DFT results

- UK₄O₅ (No. 2): r²SCAN E_f -2.47 eV per atom
- Ga₃RuSc (No. 221): r²SCAN E_f -0.61 eV per atom
- Y3Zn4Ga4 (Immm): r²SCAN avg. Bader vol. (Y) 16.3 Å³, avg. Bader vol. (Zn) 17.3 Å³, avg. Bader vol. (Ga) 22.2 Å³
- CaYZn2Al2 (P-3m1): r²SCAN reflectance (λ = 450 nm) 47 %, reflectance (λ = 550 nm) 48 %, reflectance (λ = 633 nm) 52 %, reflectance (λ = 650 nm) 53 %
- ThInNS₂ (No. 129): r²SCAN electron effective mass in the ab plane 0.78 m₀, effective electron mass in the c direction 1.4 m₀
- Rh₅Y₂GeB₂ (No. 127): r²SCAN yttrium 4d density of states at the Fermi energy per eV per yttrium atom 0.13, rhodium 4d density of states at the Fermi energy per eV per rhodium atom 0.21, germanium 4s density of states at the Fermi energy per eV per germanium atom 0.051, germanium 4p density of states at the Fermi energy per eV per germanium atom 0.14, boron 2p density of states at the Fermi energy per eV per boron atom 0.099
- Pd₂SrAsP (No. 139): r²SCAN ε2^inter(0.5 eV) 38, ε2^inter(0.75 eV) 29, ε2^inter(1 eV) 31, ε2^inter(1.25 eV) 17, ε2^inter(1.5 eV) 14, ε2^inter(2 eV) 11
- SnBiO₂F (No. 11), 119Sn Mössbauer spectrum: r²SCAN Sn isomer shift relative to CaSnO₃ or SnO₂ 2.61 mm/s, nuclear quadrupole splitting of Sn 1.79 mm/s, Vzz(Sn) -21.6 ×10²¹ V/m², electric field gradient asymmetry η at the tin nucleus 0.04
- Na2LiBN2 (C2/m): r2SCAN shifted to the HSE06 gap static index of refraction (electronic only) 1.80, ε∞ 3.25, refractive index at 589 nm 1.85, static electronic birefringence 0.213, birefringence (λ = 589 nm) 0.231, Abbe no. 27
- C₁₃H₂₁Cl₂Ir (No. 2): r2SCAN+rVV10 E_f -0.17 eV per atom
- V₄Hf₃P₄ (No. 71): r²SCAN reflectance (λ = 450 nm) 50 %, reflectance (λ = 550 nm) 54 %, reflectance (λ = 633 nm) 55 %, reflectance (λ = 650 nm) 55 %
- CuAg₂LiCl₄ (No. 31): r²SCAN VB1–VB2 splitting 0.00 eV
- HfNbNi14 (P4/mmm): r²SCAN 5d orbital population per Hf atom (occupied states) 3.3, band center ε_5d − EF of occupied Hf states -3.38 eV, 4d orbital population per Nb atom (occupied states) 4.4, band center ε_4d − EF of occupied Nb states -3.46 eV, 3d orbital population per Ni atom (occupied states) 8.8, band center ε_3d − EF of occupied Ni states -2.21 eV
- C16H19IO3S (P-1): r2SCAN+rVV10 Vzz(S) -2.71 ×10²¹ V/m², electric field gradient asymmetry η at the sulfur nucleus 0.50, absolute value of the nuclear quadrupole coupling constant of sulfur 4.54 MHz, maximum sulfur nuclear quadrupole resonance (NQR) frequency 2.36 MHz, Vzz(I) 108 ×10²¹ V/m², electric field gradient asymmetry η at the iodine nucleus 0.03
- Ga₃Pd₂Rh₃ (No. 71): r²SCAN product of resistivity and electron mean free path along the least favourable axis 18.3 ×10⁻¹⁶ Ω m²
- Ce (No. 63): r²SCAN ε2^inter(0.5 eV) 136, ε2^inter(0.75 eV) 95, ε2^inter(1 eV) 71, ε2^inter(1.25 eV) 56, ε2^inter(1.5 eV) 47, ε2^inter(2 eV) 34